Zr3Ti2VNi2 (space group C2) was studied in r2SCAN meta-GGA, where its mass density equals 6.669 g/cm³, its average distance from each atom to its closest neighbor equals 2.591 Å, its length of lattice vector a equals 7.302 Å, its lattice constant b equals 7.270 Å, its lattice parameter c equals 5.046 Å and its cell angle beta (conventional cell) equals 91.69 degrees.

Within r2SCAN+rVV10, Zn$_4$SSe$_3$ (space group Pmm2) is found to have an effective mass of electrons of 0.14 m₀.

Pb$_2$CdBeSe$_4$ (space group P3m1) was studied in HSE06 hybrid DFT, where its atomic volume equals 29.9 Å³ per atom.

Within DFT (PBEsol), mercury(II) selenide (space group P6$_3$/mmc) (remark: doubtful) is found to have an average DOS within approximately ±0.2 eV of the Fermi level of 0.425 states/eV per atom.

Within TASK, ZrPtSi (space group P6$_3$mc) is found to have an average DOS within approximately ±0.2 eV of the Fermi level of 0.202 states/eV per atom.

Within HSE06+D3, C$_4$H$_6$O$_2$ (space group Fdd2) (under 8 GPa pressure) is found to have a length of lattice vector a of 6.438 Å, a lattice constant b of 27.67 Å, a lattice parameter c of 3.784 Å, a mass density of 1.696 g/cm³, an average distance from each atom to its closest neighbor of 1.079 Å and a smallest first-neighbour distance of hydrogen of 1.011 Å.

InAu$_2$Sb (space group P4/mmm) (+0.5% [100] uniaxial strain) was studied in r2SCAN meta-GGA, where its average DOS within approximately ±0.2 eV of the Fermi level equals 0.372 states/eV per atom and its ⟨v$_F$⟩ equals 11.11 10⁵ m/s.

LuGa2Al4P7 (space group Imm2) (at 2 GPa) was studied in LAK, where its calculated min. direct gap equals 1.880 eV.

Within DFT-LDA, Mg$_2$SO$_4$ (space group P2/c) is found to have a calculated band gap E$_g$ of 0.78 eV.

Within r2SCAN meta-GGA, GaIn$_3$N$_2$Sb$_2$ (space group Pm) (+1.2% [001] uniaxial strain) is found to have a largest Ga–ligand distance in the first coordination shell of 1.960 Å and an average lateral strain of -0.202 %.

Within AM05, CoPd$_2$RuGe$_8$ (space group C2) (remark: doubtful: it includes the strain energy of another functional's geometry) is found to have a formation energy per atom of -0.26 eV/atom.

C$_{23}$H$_{11}$F$_5$Se$_2$S$_2$ (space group P$\bar{1}$) was studied in r2SCAN+D3(BJ) (remark: without LO-TO splitting), where its highest optical phonon frequency at Γ equals 3263 cm-1.

C$_4$H$_{15}$B$_{11}$Br$_6$Ge (space group P$\bar{1}$) was studied in rVV10, where its G$_H$ equals 5.85 GPa, its VRH Young's modulus equals 15.18 GPa and its Poisson's ratio (Voigt–Reuss–Hill average) equals 0.296.

MgNi$_8$ (space group I4/mmm) (FM ordering) was studied in r2SCAN meta-GGA, where its average DOS within approximately ±0.4 eV of the Fermi level equals 1.086 states/eV per atom, its degree of spin polarisation around E$_F$ equals -68.78 % and its largest local magnetic moment (spin contribution) equals 0.617 μB.

RuCoAg2Al6 (space group P3m1) was studied in DFT (PBEsol), where its second-order elastic constant C$_{33}$ equals 250.5 GPa, its second-order elastic constant C$_{44}$ equals 65.35 GPa, its Poisson's ratio (Voigt–Reuss–Hill average) equals 0.274, its longitudinal sound velocity v$_l$ (polycrystalline) equals 6.198 km/s, its S-wave velocity of the polycrystalline material equals 3.460 km/s and its Debye temperature from elastic constants equals 458.1 K.

Within MS2, Y$_3$PdCd$_2$ (space group P4/mmm) is found to have an average DOS within approximately ±0.2 eV of the Fermi level of 0.737 states/eV per atom.

SbCl5 (space group P21/c) (at 1 GPa) was studied in r2SCAN+D3(BJ), where its effective mass of electrons equals 0.99 m₀.

Mg$_2$AgF$_5$ (space group Cmcm) (biaxial ε$_∥$ = +1%, (001) plane) was studied in SevenNet-l3i5 (machine-learned potential), where its atomic volume equals 13.2 Å³ per atom.

Within MACE-MPA-0 (machine-learned potential), MgLi2PbS4 (space group I-42m) is found to have a G$_H$ of 15.77 GPa, a VRH Young's modulus of 41.39 GPa, a second-order elastic constant C$_{11}$ of 50.79 GPa, a second-order elastic constant C$_{12}$ of 35.19 GPa, a second-order elastic constant C$_{13}$ of 29.31 GPa and a second-order elastic constant C$_{33}$ of 44.57 GPa.

CoAlPb (space group Pnma) was studied in PET-OMat-S (machine-learned potential), where its atomic volume equals 18.0 Å³ per atom.

CuIF$_6$ (space group P3m1) was studied in r2SCAN meta-GGA, where its mass density equals 3.517 g/cm³, its average distance from each atom to its closest neighbor equals 1.961 Å, its length of lattice vector a equals 5.679 Å and its lattice parameter c equals 15.44 Å.

Ga4Al3P3Sb4 (space group R3m) was studied in r2SCAN-L (remark: doubtful: it includes the strain energy of another functional's geometry), where its formation energy per atom equals -0.30 eV/atom.

Within DFT-LDA, TaCoSi (space group R-3m) is found to have a formation energy per atom of -0.26 eV/atom.

Within HSE06 hybrid DFT, CuAgAl$_2$S$_3$Te (space group P1) (P1 ordering, 67% unlike pairs) is found to have a calculated band gap E$_g$ of 2.50 eV.

NbRu$_3$ (space group I4/mmm) (-2.4% [001] uniaxial strain) was studied in r2SCAN+rVV10, where its atomic volume equals 14.4 Å³ per atom.

Within DFT (PBEsol), SnPb$_{12}$Si (space group R3m) is found to have a formation energy per atom of 0.33 eV/atom.

SiSSe (space group P21/c) (-1% uniaxial strain along [001]) was studied in r2SCAN+D3(BJ) (remark: doubtful), where its effective mass of electrons equals 0.62 m₀.

Within SevenNet-l3i5 (machine-learned potential), BaSbO3 (space group C2/m) is found to have a lowest optical phonon frequency at Γ (imaginary shown as negative) of 28.24 cm-1.

Within r2SCAN meta-GGA, Mg$_2$Cd$_3$SeTe$_4$ (space group I4mm) is found to have a formation energy per atom of -0.67 eV/atom.

Zr$_6$CuSn (space group Pm$\bar{3}$) was studied in r2SCAN meta-GGA, where its mass density equals 7.136 g/cm³, its average distance from each atom to its closest neighbor equals 2.800 Å, its length of lattice vector a equals 5.537 Å and its ⟨d⟩ from the Cu site to its 12 NNs equals 3.081 Å.

Within TM, Ti$_6$NbAl$_5$ (space group P2/m) is found to have an average DOS within approximately ±0.4 eV of the Fermi level of 0.824 states/eV per atom.

Within TPSS, Mg$_4$In$_3$Sn (space group P4/mmm) is found to have a formation energy per atom of -0.12 eV/atom.